| formula | space group | case | experiment | method | remark | result |
|---|---|---|---|---|---|---|
| Ga2Al3As4Sb | Imm2 | - | - | PET-OMat-S (machine-learned potential) | - | min. optical phonon freq. at Γ (imag. as negative) 51.47 cm-1 |
| Mo3Al2 | P4/mbm | at 10 GPa | - | PBEsol | - | reflectivity R(λ = 589 nm) 47.93 %; n(589 nm) 3.864; n(193 nm) 1.484; imaginary part of the refractive index at 193 nm 1.802 |
| Y2ScGaN4 | Pmm2 | - | - | HSE06 | - | theoretical direct band gap 1.610 eV |
| TiPt2Se4Te2 | Cm | on the lattice of ZrPt2Se4Te2 | - | r2SCAN+D3(BJ) | - | average nearest-neighbor distance ⟨dNN⟩ 2.548 Å; avg. NN distance at the Ti site (8 neighbors) 2.811 Å |
| θ-Ni2Si | P63/mmc | - | Ni2Si (Pnma): formation enthalpy = -144 kJ/mol (298 K) | PBEsol | - | E_f -0.59 eV/atom |
| Cd3MnTe4 | R3m | - | - | HSE06 | - | maximum spin magnetic moment on a single atom 4.533 μ_B |
| Mg3Pt3Cu2 | Immm | - | - | LDA | - | density of states N(E) averaged over approximately EF ± 0.2 eV 0.357 states/eV per atom |
| AgAlSe2 | I4/mcm | - | AgAlSe2 (chalcopyrite, I-42d): band gap = 2.55 eV | HSE06 | doubtful | theoretical Eg 1.11 eV |